Computed values

[r²SCAN with HSE06 band edges] Mg6TiO8 (space group Fm-3m), Mg on Ti's site (remark: further charges may be stable): number of unpaired electrons (q = -1) = 1, number of unpaired electrons (q = -2) = 0.00
[hybrid DFT (HSE06)] ordered W₀.₂₅Mo₀.₇₅S₂ (0001) (space group P6̄m2), S-terminated, with Mo, S, S, Mo, S, S and Mo beneath, from the bulk band edges: electron affinity χ = 4.23 eV
[DFT (r2SCAN)] Ge1 Mn1 Tm1 (112̄0) (space group P6̄2m), Mn-terminated, with 2 Tm beneath: electron work function = 3.24 eV
[DFT (r2SCAN)] La3 Mg3 Y2 (013) (space group Immm), terminated by half a plane of Mg, with Mg and Y beneath: azimuthally averaged tensile surface stress = 1.1 N/m
[DFT (r2SCAN)] MgH2Se2O8 (space group P21/c), (001) surface, ending in half a plane of Mg over O, from the bulk band edges: electron affinity χ = 4.76 eV
[r²SCAN+rVV10] In2 Nb2 S6 Zr1 (space group R32): formation enthalpy = -1.18 eV atom⁻¹
[DFT (r2SCAN)] Al7 Au3 Sm1 (011̄2) (space group R3̄c), terminated by half a plane of Al, with Al and AuAl beneath: electron work function = 4.35 eV
[DFT (r2SCAN)] cubic diamond (carbon), H–S complex (Hᵢ–S_C): pairing energy (> 0 is attractive) for S_C[+] + Hᵢ[0] -> (S_C-Hᵢ)[+] = 2.86 eV, pairing energy (> 0 is attractive) for S_C[0] + Hᵢ[0] -> (S_C-Hᵢ)[0] = 2.75 eV, pairing energy (> 0 is attractive) for S_C[0] + Hᵢ[-] -> (S_C-Hᵢ)[-] = 1.56 eV
[DFT (r2SCAN)] Y₀.₂₆₇La₀.₇₃₃Ir₃B₂ (space group P6/mmm), random substitutional alloy: average volume per atom = 13.8 Å^3/atom
[r²SCAN+rVV10 with HSE06 band edges] Bi4 Sn1 Te7 (space group P3̄m1), Bi monovacancy (VBi), Wyckoff position 2d (1/3, 2/3, 0.16), most favorable growth conditions for the defect: E_form at the VBM (q = +1) = 0.90 eV, E_form at the VBM (q = -3) = 1.50 eV
[hybrid DFT (HSE06)] In1 O6 Sr2 Ta1 (311̄) (space group C2/m), O-terminated, with O and O beneath, from the bulk band edges: ionization energy = 7.48 eV
[PBE0] c-indium(III) oxide, vacancy–Zn complex (VIn–ZnIn) (remark: the host may rearrange around Zn_In–v_In(+1); the host may rearrange around v_In(+1)): pairing energy (> 0 is attractive) for Zn_In[0] + V_In[+] -> (Zn_In-V_In)[+] = 1.30 eV